baddeleyite-type hafnia, La-Sc pair (LaHf–ScHf) by HSE06 (remark: shallow levels aren't counted) -> lowest stable charge -2 e